Computed values

According to r2SCAN+rVV10, zinc-blende-type GaN alloyed with Be and Ge at cation fractions of 12.5% and 12.5%, respectively (stress-free, one quasi-random Ga36Be6Ge6N48 cell) has a cell volume per cation of 21.59 Å^3.

At the r2SCAN+rVV10 level, Zr-doped wurtzite ZnO with Zr on 2.08% of cation sites and charge-compensating vacancies on 2.08% of cation sites (stress-free, one quasi-random Zn46ZrO48 cell, lowest unconstrained path found for polarization reversal in 48 formula units) shows a volume per cation at the transition state of 23.97 Å^3, a c/a ratio at the transition state of 1.586 and a calculated Eg (at the transition state) of 1.13 eV.

At the r2SCAN+rVV10 level, La-doped wurtzite Zn0.67Mg0.33O with La on 4.17% of cation sites and charge-compensating vacancies on 2.08% of cation sites (stress-free, one quasi-random Zn29Mg16La2O48 cell, lowest unconstrained path found for polarization reversal in 48 formula units) shows a volume per cation at the transition state of 23.14 Å^3, a c/a ratio at the transition state of 1.324 and a calculated Eg (at the transition state) of 2.18 eV.

According to r2SCAN+rVV10, layered hexagonal (held flat) ZnO with Li on 4.17% of the cation sites and Sc on 4.17% of the cation sites (stress-free, one quasi-random Zn44Li2Sc2O48 cell) has a cell volume per cation of 22.47 Å^3 and an axial ratio c/a of 1.300.

According to r2SCAN+rVV10, In-substituted polar orthorhombic ZrO2 with In on 6.25% of cation sites and 1.56% of the O sites vacant to compensate it ((001) film at 0% biaxial strain, one quasi-random Zr30In2O63 cell, uniform polarization reversal with oxygen crossing the cation planes, through Pbcm) has a volume per cation at the transition state of 33.44 Å^3 and a calculated Eg (at the transition state) of 3.82 eV.

According to r2SCAN+rVV10, layered hexagonal (held flat) AlN with Ga on 8.33% of the cation sites and Y on 8.33% of the cation sites (stress-free, one quasi-random Al40Ga4Y4N48 cell) has a cell volume per cation of 20.81 Å^3 and an axial ratio c/a of 1.272.

At the r2SCAN+rVV10 level, Y/Mo co-substituted Pca2₁ Hf0.5Zr0.5O2 (Y on 12.5% of cation sites, Mo on 6.25% of cation sites) (stress-free, one quasi-random Hf13Zr13Y4Mo2O64 cell, uniform polarization reversal with the polar and spacer layers swapping roles) shows a volume per cation at the transition state of 34.41 Å^3 and a calculated Eg (at the transition state) of 2.23 eV.

According to r2SCAN+rVV10, (Sr, Ta)-codoped t-ZrO2 (P42/nmc) with dopants on 6.25% and 12.5% of cation sites, respectively (stress-free, one quasi-random Zr26Ta4Sr2O64 cell) (remark: the tetragonal cell is distorted, and is tetragonal only on average; the atoms moved further after the cell was relaxed, which leaves some stress) has a cell volume per cation of 34.55 Å^3.

At the r2SCAN+rVV10 level, Al-substituted polar orthorhombic Hf0.5Zr0.5O2 with Al on 6.25% of cation sites and 1.56% of the O sites vacant to compensate it ((001) film at +1% biaxial strain, one quasi-random Hf15Zr15Al2O63 cell, lowest unconstrained path found for polarization reversal in 32 formula units) shows a volume per cation at the transition state of 33.88 Å^3 and a calculated Eg (at the transition state) of 3.85 eV.

At the r2SCAN+rVV10 level, wurtzite-type AlN with beryllium substituted on 12.5% and titanium on 12.5% of the cation sites (stress-free, one quasi-random Al36Be6Ti6N48 cell, uniform polarization reversal through the layered hexagonal structure) shows a volume per cation at the transition state of 19.39 Å^3, a c/a ratio at the transition state of 1.280 and a calculated Eg (at the transition state) of 1.18 eV.

At the r2SCAN+rVV10 level, Y-substituted m-phase ZrO2 (P21/c) with an Y cation fraction of 12.5% and a compensating O-vacancy fraction of 3.12% (clamped to the polar phase's (001) plane at 0% biaxial strain, in its own lowest orientation, one quasi-random Zr28Y4O62 cell) shows a cell volume per cation of 35.48 Å^3 and an average biaxial film stress σf (compressive negative) of -0.8 GPa.

At the r2SCAN+rVV10 level, GaN:Zn,Sn (16.7 and 16.7 cat%, respectively), layered hexagonal structure with the layers fixed flat (stress-free, one quasi-random Ga32Zn8Sn8N48 cell) shows a cell volume per cation of 23.53 Å^3 and an axial ratio c/a of 1.419.

According to r2SCAN+rVV10, Y/W co-substituted Pca2₁ HfO2 (Y on 6.25% of cation sites, W on 3.12% of cation sites) (stress-free, one quasi-random Hf29Y2WO64 cell, uniform polarization reversal with the polar and spacer layers swapping roles) (remark: another path to the same state is lower) has a volume per cation at the transition state of 35.51 Å^3 and a calculated Eg (at the transition state) of 3.36 eV.

According to r2SCAN+rVV10, monoclinic Hf0.5Zr0.5O2, space group P21/c, with Sn substituted on 6.25% of the cation sublattice (clamped to the polar phase's (111) plane at -2% biaxial strain, in its own lowest orientation, one quasi-random Hf15Zr15Sn2O64 cell) (remark: the monoclinic phase is strongly distorted) has a cell volume per cation of 34.48 Å^3 and an average biaxial film stress σf (compressive negative) of -3.6 GPa.

At the r2SCAN+rVV10 level, wurtzite AlN with Zn on 4.17% of the cation sites and Sn on 4.17% of the cation sites (stress-free, one quasi-random Al44Zn2Sn2N48 cell, uniform polarization reversal through the layered hexagonal structure) shows a volume per cation at the transition state of 20.00 Å^3, a c/a ratio at the transition state of 1.288 and a calculated Eg (at the transition state) of 3.20 eV.

According to r2SCAN+rVV10, Sr-substituted polar orthorhombic Hf0.5Zr0.5O2 with Sr on 6.25% of cation sites and 3.12% of the O sites vacant to compensate it ((001) film at -2% biaxial strain, one quasi-random Hf15Zr15Sr2O62 cell, uniform polarization reversal with the polar and spacer layers swapping roles) has a volume per cation at the transition state of 33.18 Å^3 and a calculated Eg (at the transition state) of 4.08 eV.